First-principles data

Cr3Si (chromium silicide) (space group Pm-3n, No. 223), Mg_Si center, site fraction 1/8 by PBEsol → near-Fermi-level density of states (DOS, window half-width ≈ 0.4 eV) 0.674 states/eV per atom